- RuTaP (Pnma, no. 62): r2SCAN bare plasma frequency ω_pl 2.05 eV, v_F,rms 3.39 ×10⁵ m/s, resistivity–mean free path product (ρλ) 40.8 ×10⁻¹⁶ Ω m², min. plasma freq. 1.58 eV, maximum plasma frequency 2.26 eV, best-axis ρλ 32.2 ×10⁻¹⁶ Ω m²